First-principles data

Task: estimate the LAK on r2SCAN geometries result for an O atom (bonded to 3 In and 1 Zn; 2.87 Å from the defect) at an O vacancy (charge 0; the missing O was bonded to 3 In and 1 Zn; nearest metals In at 1.7 Å, Zn at 1.9 Å, In at 2.5 Å, In at 2.6 Å and In at 3.2 Å) in amorphous In-Ga-Zn oxide (In:Ga:Zn = 2:1:3) (remark: such values missed their lab check; a learned potential made the glass; includes a lasting rearrangement of the glass; the sign means little, as η is near 1).
Answer: oxygen-17 quadrupolar coupling C_Q -2.23 MHz

Q: What does LAK on r2SCAN geometries give for an O atom (bonded to 4 In at 2.10 to 2.38 Å) in amorphous In-Ga oxide (In:Ga = 2:1) (defect-free, quenched sample 7) (remark: such values missed their lab check; a learned potential made the glass)?
A: The oxygen-17 quadrupolar coupling C_Q is -2.71 MHz.

Task: estimate the HSE06 on r2SCAN geometries result for an O atom (bonded to 1 In and 2 Zn; 3.84 Å from the defect) at interstitial H (charge -1; as H on metal; nearest metals Zn at 1.6 Å, In at 1.8 Å, Zn at 2.4 Å, Zn at 2.9 Å and Zn at 3.1 Å) in a-In-Zn-O (cation ratio In:Zn = 1:2) (remark: such values missed their lab check; a learned potential made the glass; usually not the lowest form at this charge).
Answer: oxygen-17 quadrupolar coupling C_Q 5.66 MHz

Task: estimate the LAK on r2SCAN geometries result for an O atom (bonded to 3 Ga; 3.29 Å from the defect) at an O vacancy holding two H (charge +2; as one H on metal and a hydroxyl; the missing O was bonded to 3 Ga; nearest metals Ga at 1.9 Å, Ga at 1.9 Å, Ga at 3.1 Å, Ga at 3.8 Å and Ga at 3.9 Å) in a-In-Ga-O (cation ratio In:Ga = 1:5) (remark: such values missed their lab check; a learned potential made the glass).
Answer: oxygen-17 quadrupolar coupling C_Q 4.91 MHz

Q: What does LAK on r2SCAN geometries give for an O atom (bonded to 1 Ga and 3 Zn; 3.15 Å from the defect) at interstitial H (charge -1; as a hydroxyl; nearest metals Zn at 2.4 Å, Zn at 2.4 Å, Ga at 2.6 Å, In at 2.7 Å and Ga at 3.0 Å) in non-crystalline In–Ga–Zn oxide with [In]:[Ga]:[Zn] = 1:3:6 (remark: such values missed their lab check; a learned potential made the glass; metals trap two of the electrons, and in HSE06 such forms are almost never as stable as charge +1; includes a lasting rearrangement of the glass)?
A: The oxygen-17 quadrupolar coupling C_Q is -3.02 MHz.

Task: estimate the r2SCAN with semicore states result for an O atom (bonded to 2 In, 1 Ga and 1 Zn at 1.87 to 2.18 Å) in non-crystalline In–Ga–Zn oxide with [In]:[Ga]:[Zn] = 10:1:1 (melt-quench model no. 5, without defects) (remark: such values missed their lab check; a learned potential made the glass).
Answer: oxygen-17 quadrupolar coupling C_Q 3.14 MHz

Q: What does LAK on r2SCAN geometries give for an O atom (bonded to 3 Zn; to 4 Zn without the defect; 3.89 Å from the defect) at interstitial H (charge +1; as a hydroxyl; nearest metals Zn at 2.2 Å, Zn at 2.3 Å, Zn at 2.4 Å, Zn at 2.5 Å and Zn at 2.6 Å) in a-In-Zn-O (cation ratio In:Zn = 1:5) (remark: such values missed their lab check; a learned potential made the glass)?
A: The oxygen-17 quadrupolar coupling C_Q is 3.04 MHz.

Task: estimate the HSE06 on r2SCAN geometries result for an O atom (bonded to 1 In and 2 Zn; 3.53 Å from the defect) at an O vacancy (charge +2; the missing O was bonded to 1 In and 2 Zn; nearest metals Zn at 1.9 Å, Zn at 2.2 Å, Zn at 2.6 Å, In at 3.0 Å and In at 3.4 Å) in non-crystalline In–Ga–Zn oxide with [In]:[Ga]:[Zn] = 1:1:4 (remark: such values missed their lab check; a learned potential made the glass).
Answer: oxygen-17 quadrupolar coupling C_Q 5.07 MHz

Task: estimate the LAK on r2SCAN geometries result for an O atom (bonded to 2 Ga and 2 Zn at 1.85 to 2.14 Å) in a-Ga-Zn-O (cation ratio Ga:Zn = 1:1) (melt-quench model no. 4, without defects) (remark: such values missed their lab check; a learned potential made the glass).
Answer: oxygen-17 quadrupolar coupling C_Q 2.83 MHz

Q: What does LAK on r2SCAN geometries give for an O atom (bonded to 1 Ga and 3 Zn at 1.90 to 2.12 Å) in amorphous Ga-Zn oxide (Ga:Zn = 1:2) (defect-free, quenched sample 6) (remark: such values missed their lab check; a learned potential made the glass; the sign means little, as η is near 1)?
A: The oxygen-17 quadrupolar coupling C_Q is -2.65 MHz.

Q: What does LAK on r2SCAN geometries give for an O atom (bonded to 2 In, 1 Ga and 1 Zn at 1.82 to 2.33 Å) in non-crystalline In–Ga–Zn oxide with [In]:[Ga]:[Zn] = 3:2:1 (melt-quench model no. 6, without defects) (remark: such values missed their lab check; a learned potential made the glass; the sign means little, as η is near 1)?
A: The oxygen-17 quadrupolar coupling C_Q is 2.12 MHz.

Task: estimate the LAK on r2SCAN geometries result for an O atom (bonded to 1 In, 2 Ga and 1 Zn; 3.74 Å from the defect) at an O vacancy holding one H (charge +1; as H on metal; the missing O was bonded to 1 In and 2 Zn; nearest metals Zn at 1.9 Å, In at 1.9 Å, Zn at 1.9 Å, Ga at 3.5 Å and Ga at 3.7 Å) in non-crystalline In–Ga–Zn oxide with [In]:[Ga]:[Zn] = 1:2:1 (remark: such values missed their lab check; a learned potential made the glass; includes a lasting rearrangement of the glass).
Answer: oxygen-17 quadrupolar coupling C_Q 0.70 MHz

Task: estimate the DFT (r2SCAN) result for an O atom (bonded to 3 Ga and 1 Zn; to 2 Ga and 1 Zn without the defect; 2.80 Å from the defect) at interstitial H (charge -1; as a hydroxyl; nearest metals Ga at 2.4 Å, Ga at 2.6 Å, Ga at 2.9 Å, Zn at 3.0 Å and Ga at 3.1 Å) in a-Ga-Zn-O (cation ratio Ga:Zn = 2:1) (remark: such values missed their lab check; a learned potential made the glass; metals trap two of the electrons).
Answer: oxygen-17 quadrupolar coupling C_Q 2.26 MHz and asymmetry ηQ of the quadrupole coupling tensor 0.29

Task: estimate the r2SCAN with semicore states result for an O atom (bonded to 3 In at 2.05 to 2.15 Å) in amorphous In2O3 (defect-free, quenched sample 6) (remark: such values missed their lab check; a learned potential made the glass).
Answer: oxygen-17 quadrupolar coupling C_Q 5.07 MHz

Q: What does LAK on r2SCAN geometries give for an O atom (bonded to 2 In and 1 Ga; 3.96 Å from the defect) at an O vacancy holding one H (charge +1; as H on metal; the missing O was bonded to 2 In and 2 Ga; nearest metals Ga at 1.9 Å, Ga at 2.4 Å, In at 2.4 Å, In at 2.8 Å and In at 3.4 Å) in non-crystalline In–Ga–Zn oxide with [In]:[Ga]:[Zn] = 2:3:1 (remark: such values missed their lab check; a learned potential made the glass)?
A: The oxygen-17 quadrupolar coupling C_Q is 3.63 MHz.

Q: What does HSE06 on r2SCAN geometries give for an O atom (bonded to 2 In, 1 Ga and 1 Zn; 3.32 Å from the defect) at an O vacancy (charge 0; the missing O was bonded to 3 In and 1 Zn; nearest metals In at 1.7 Å, Zn at 1.8 Å, In at 2.1 Å, In at 2.6 Å and Zn at 3.5 Å) in non-crystalline In–Ga–Zn oxide with [In]:[Ga]:[Zn] = 2:1:2 (remark: such values missed their lab check; a learned potential made the glass)?
A: The oxygen-17 quadrupolar coupling C_Q is -3.64 MHz.

Q: What does LAK on r2SCAN geometries give for an O atom (bonded to 3 In and 1 Ga at 1.93 to 2.24 Å) in amorphous In-Ga oxide (In:Ga = 3:1) (defect-free, quenched sample 5) (remark: such values missed their lab check; a learned potential made the glass)?
A: The oxygen-17 quadrupolar coupling C_Q is 2.33 MHz.

Q: What does LAK on r2SCAN geometries give for an O atom (bonded to 2 In and 1 Zn; to 3 In without the defect; 2.20 Å from the defect) at an O vacancy holding one H (charge +1; as H on metal; the missing O was bonded to 1 In and 3 Zn; nearest metals In at 1.8 Å, Zn at 2.1 Å, Zn at 2.2 Å, Zn at 2.2 Å and In at 3.3 Å) in a-In-Zn-O (cation ratio In:Zn = 1:3) (remark: such values missed their lab check; a learned potential made the glass)?
A: The oxygen-17 quadrupolar coupling C_Q is 3.26 MHz.

Q: What does HSE06 on r2SCAN geometries give for an O atom (bonded to 2 Ga and 1 Zn; 3.08 Å from the defect) at interstitial H (charge +1; as a hydroxyl; nearest metals Ga at 2.3 Å, Ga at 2.6 Å, In at 2.7 Å, Zn at 3.0 Å and Ga at 3.2 Å) in non-crystalline In–Ga–Zn oxide with [In]:[Ga]:[Zn] = 1:4:1 (remark: such values missed their lab check; a learned potential made the glass; the sign means little, as η is near 1)?
A: The oxygen-17 quadrupolar coupling C_Q is 4.95 MHz.

Q: What does LAK on r2SCAN geometries give for an O atom (bonded to 1 Ga and 2 Zn; 3.30 Å from the defect) at interstitial H (charge -1; as H on metal; nearest metals Ga at 1.7 Å, Zn at 2.2 Å, In at 2.2 Å, Zn at 2.8 Å and In at 3.1 Å) in amorphous In-Ga-Zn oxide (In:Ga:Zn = 1:1:2) (remark: such values missed their lab check; a learned potential made the glass; usually not the lowest form at this charge)?
A: The oxygen-17 quadrupolar coupling C_Q is 4.02 MHz.

Q: What does DFT (r2SCAN) give for an O atom (bonded to 1 In, 1 Ga and 1 Zn; to 1 In and 2 Zn without the defect; 3.52 Å from the defect) at interstitial H (charge -1; as a hydroxyl; nearest metals Zn at 2.3 Å, Zn at 2.4 Å, Ga at 2.6 Å, In at 2.6 Å and In at 3.0 Å) in amorphous In-Ga-Zn oxide (In:Ga:Zn = 1:3:2) (remark: such values missed their lab check; a learned potential made the glass; metals trap two of the electrons, and in HSE06 such forms are almost never as stable as charge +1)?
A: The oxygen-17 quadrupolar coupling C_Q is 3.57 MHz and the asymmetry ηQ of the quadrupole coupling tensor is 0.68.

Q: What does LAK on r2SCAN geometries give for an O atom (bonded to 4 In; 3.26 Å from the defect) at interstitial H (charge -1; as H on metal; nearest metals In at 1.8 Å, Zn at 2.0 Å, In at 2.6 Å, Ga at 3.0 Å and Ga at 3.2 Å) in non-crystalline In–Ga–Zn oxide with [In]:[Ga]:[Zn] = 4:1:1 (remark: such values missed their lab check; a learned potential made the glass; usually not the lowest form at this charge; the sign means little, as η is near 1)?
A: The oxygen-17 quadrupolar coupling C_Q is 1.84 MHz.

Task: estimate the DFT (r2SCAN) result for an O atom (bonded to 3 In and 1 Ga; 3.32 Å from the defect) at an O vacancy holding one H (charge -1; as H on metal; the missing O was bonded to 1 In and 2 Ga; nearest metals Ga at 1.7 Å, In at 2.0 Å, Ga at 3.0 Å, Ga at 3.5 Å and Ga at 3.5 Å) in a-In-Ga-O (cation ratio In:Ga = 1:1) (remark: such values missed their lab check; a learned potential made the glass; it may ionize in a larger cell; metals trap two of the electrons, and in HSE06 such forms are almost never as stable as charge +1; includes a lasting rearrangement of the glass).
Answer: oxygen-17 quadrupolar coupling C_Q 2.83 MHz and asymmetry ηQ of the quadrupole coupling tensor 0.29

Task: estimate the DFT (r2SCAN) result for an O atom (bonded to 1 In, 1 Ga and 1 Zn; 3.28 Å from the defect) at interstitial H (charge -1; as a hydroxyl; nearest metals Ga at 2.6 Å, Ga at 2.7 Å, In at 2.9 Å, Ga at 3.0 Å and Ga at 3.4 Å) in amorphous InGaZnO4 (remark: such values missed their lab check; a learned potential made the glass; metals trap two of the electrons, and in HSE06 such forms are almost never as stable as charge +1; includes a lasting rearrangement of the glass).
Answer: oxygen-17 quadrupolar coupling C_Q 5.50 MHz and asymmetry ηQ of the quadrupole coupling tensor 0.35